[PBEsol] SrMg3Ga (space group Cmcm): mean density of states in a window of roughly ±0.4 eV centred on E_F = 0.555 states/eV per atom, ω_max(Γ) of the simulation cell = 273.5 cm-1
[HSEsol] Ag10PtAu (space group Fmmm): mean density of states in a window of roughly ±0.4 eV centred on E_F = 0.228 states/eV per atom